crystal	space group	method	result
Y2PdPt3Si4	P-4m2	r2SCAN	number of electrons in occupied 4d states per Y atom 2.1; centre of gravity of the occupied Y 4d states with respect to the Fermi energy -2.86 eV; number of electrons in occupied 4d states per Pd atom 9.3; centre of gravity of the occupied Pd 4d states with respect to the Fermi energy -4.01 eV; number of electrons in occupied 5d states per Pt atom 8.9; centre of gravity of the occupied Pt 5d states with respect to the Fermi energy -4.69 eV
La2Pd3InSn4	P-4m2	r2SCAN	number of electrons in occupied 5s states per In atom 1.0; centre of gravity of the occupied In 5s states with respect to the Fermi energy -6.63 eV; number of electrons in occupied 5p states per In atom 2.1; centre of gravity of the occupied In 5p states with respect to the Fermi energy -3.83 eV; number of electrons in occupied 5s states per Sn atom 1.3; centre of gravity of the occupied Sn 5s states with respect to the Fermi energy -7.81 eV
TiRh2Cd	P4/mmm	r2SCAN	number of electrons in occupied 3d states per Ti atom 2.7; centre of gravity of the occupied Ti 3d states with respect to the Fermi energy -2.87 eV; number of electrons in occupied 4d states per Rh atom 8.5; centre of gravity of the occupied Rh 4d states with respect to the Fermi energy -2.81 eV; number of electrons in occupied 4d states per Cd atom 10; centre of gravity of the occupied Cd 4d states with respect to the Fermi energy -9.00 eV
Ti2Pd5Cu	I4/mmm	r2SCAN	number of electrons in occupied 3d states per Ti atom 2.7; centre of gravity of the occupied Ti 3d states with respect to the Fermi energy -2.84 eV; number of electrons in occupied 4d states per Pd atom 9.3; centre of gravity of the occupied Pd 4d states with respect to the Fermi energy -3.97 eV; number of electrons in occupied 3d states per Cu atom 9.7; centre of gravity of the occupied Cu 3d states with respect to the Fermi energy -3.35 eV
UCoGa5	P4/mmm	r2SCAN	number of electrons in occupied 6d states per U atom 3.2; centre of gravity of the occupied U 6d states with respect to the Fermi energy -3.33 eV; number of electrons in occupied 5f states per U atom 2.9; centre of gravity of the occupied U 5f states with respect to the Fermi energy -0.83 eV; number of electrons in occupied 3d states per Co atom 7.9; centre of gravity of the occupied Co 3d states with respect to the Fermi energy -1.87 eV
Mg2AgZn	P4/mmm	r2SCAN	number of electrons in occupied 4d states per Ag atom 9.9; centre of gravity of the occupied Ag 4d states with respect to the Fermi energy -5.55 eV; number of electrons in occupied 3d states per Zn atom 10; centre of gravity of the occupied Zn 3d states with respect to the Fermi energy -7.69 eV
KTlAgCl4	Cmcm	r2SCAN+rVV10	number of electrons in occupied 3p states per K atom 6.0; centre of gravity of the occupied K 3p states with respect to the Fermi energy -12.48 eV; number of electrons in occupied 6s states per Tl atom 1.9; centre of gravity of the occupied Tl 6s states with respect to the Fermi energy -3.51 eV; number of electrons in occupied 6p states per Tl atom 0.7; number of electrons in occupied 4d states per Ag atom 9.5
Nb4ZnGa	P4/mcc	r2SCAN	number of electrons in occupied 4d states per Nb atom 4.3; centre of gravity of the occupied Nb 4d states with respect to the Fermi energy -1.80 eV; number of electrons in occupied 3d states per Zn atom 9.9; centre of gravity of the occupied Zn 3d states with respect to the Fermi energy -7.25 eV; number of electrons in occupied 4s states per Ga atom 1.0; centre of gravity of the occupied Ga 4s states with respect to the Fermi energy -7.07 eV